When Ge incorporated on the Zr sublattice neighboring Sr incorporated on the Zr sublattice in monoclinic zirconium dioxide (charge -1, spin 1/2, about C1 symmetry, nucleus: Zr with 7 O at 2.07 to 2.21 Å, 2.16 Å from the atom with the most spin) is calculated with HSE (remark: this charge is never the stable one; the isotropic part is numerically unsure by about 3 MHz; the isotropic part lacks core polarization), the isotropic ⁹¹Zr HFCC is 6.06 MHz. We ran r2SCAN on HSE06 geometries on F incorporated on the O sublattice neighboring N incorporated on the O sublattice in ordered Hf0.5Zr0.5O2 (#7) (polar orthorhombic phase, Hf and Zr in alternate (001) planes, charge -1, spin 1/2, on the O site with 1 Hf and 2 Zr at a mean 2.11 Å and the O site with 2 Hf and 2 Zr at a mean 2.19 Å, about C1 symmetry, nucleus: Zr with 7 O at 2.08 to 2.21 Å, 3.31 Å from the atom with the most spin) (remark: hardly checked against measurements for such a metal; much of the isotropic part may be the PAW potential's error; the isotropic part is numerically unsure by about 3 MHz; the orbital term is left out, and may be large; the isotropic part lacks core polarization; in a test radical the isotropic part was over 25% off the all-electron value) and found that its isotropic ⁹¹Zr HFCC is 22.2 MHz.